DFT results

[BEEF-vdW] Fe4Ge2Y, (100) film, t ≈ 7 Å, outermost Ge atoms replaced with Pb: work function = 4.37 eV
[LDA] Al4NiPt2 (10-10) in R-3m, 6.0 Å slab: work function = 4.51 eV
[r²SCAN] Mg3Sc3Y (0001) in P63/m, 5.2 Å slab: work function = 3.60 eV
[HSEsol] Ni2Pt7, (11-20) film, parent-cubic {211} orientation, thickness of about 7 Å, with replacement of the outermost platinum by palladium (remark: doubtful): work function = 4.94 eV